Calculated properties

crystal	space group	system	expt.	functional	remark	result
Sr2Nb2O7	C2/m	-	-	MS2	doubtful: it includes the strain energy of another functional's geometry	formation energy -3.1 eV per atom
orthorhombic Sb2Se3	Pnma	-	formation enthalpy -128.7 kJ/mol (298.15 K, weighted average of two determinations, calorimetry)	r2SCAN+rVV10	-	formation energy -0.3 eV per atom
cubic perovskite VCaO3	-	-	-	DFT-PBEsol	-	D(E) averaged from about 0.2 eV below to about 0.2 eV above E_F 0.302 states/eV per atom
Ni2Au2Co	I4mm	-	-	DFT-r2SCAN	-	D(E) averaged from about 0.2 eV below to about 0.2 eV above E_F 0.871 states/eV per atom; near-E_F spin polarization -63.41 %; largest atomic spin magnetic moment 2.013 Bohr magnetons
KAsN2	Fd-3m	-	-	DFT-r2SCAN	-	volumetric mass density 3.680 g/cm³; mean nearest-neighbour distance 2.129 Å; a 8.004 Å; mean distance between the arsenic site and the 4 closest atoms 1.733 Å
Mn2Zn3Al3	Pmmm	-	-	PET-OMat-S (machine-learned potential)	-	Hill-averaged shear modulus G_H 57.94 GPa; Young's modulus E in the Hill approximation 144.6 GPa; Poisson's ratio (Hill) 0.248; speed of sound (longitudinal, polycrystalline) 5.468 km s⁻¹; v_t (polycrystal) 3.167 km s⁻¹; Debye temperature from elastic constants 435.2 K
GaSiSbN4	R3	-	-	DFT-PBEsol	-	average volume per atom 17 Å³/atom
Cr2Sr2O5	Pmmm	spins alternating (001) planes	-	DFT-r2SCAN	-	average volume per atom 13 Å³/atom
ZnLiBN2	I-4m2	-	-	AM05+U	without LO-TO splitting	highest Γ-point phonon frequency 1713 cm⁻¹
Pt5Co4	I4/mmm	-	-	SOGGA11	-	D(E) averaged from about 0.2 eV below to about 0.2 eV above E_F 1.031 states/eV per atom; near-E_F spin polarization -40.66 %; largest atomic spin magnetic moment 1.831 Bohr magnetons
HfAu2S2Se	C2/m	-	-	PET-OMAD-S (machine-learned potential)	-	average volume per atom 24 Å³/atom
WTl4O5	I4	-	-	SevenNet-l3i5 (machine-learned potential)	doubtful	minimum optical phonon frequency ω_min at the Γ point (imaginary modes negative) 35.27 cm⁻¹